First-principles data

Calculations on the reaction Rh(CH2CHCHCH2)(Cp)* → Rh(Cp)* + CH2CHCHCH2* on Rh(111) precovered with 7.6 CO per nm² (slab cell with a surface area of 1.57 nm²) with rev-vdW-DF2 (remark: a lower path may have been missed; DFT didn't follow the whole path) yield a Rh-C bond length in the transition state (breaking bond) of 2.07 Å, a rigid-slab imaginary frequency at the first-order saddle point, given as a positive number of 28 cm⁻¹, a net adsorbate charge at the transition state from Bader analysis of 0.55 e and a ZPE correction to the forward barrier of -0.03 eV.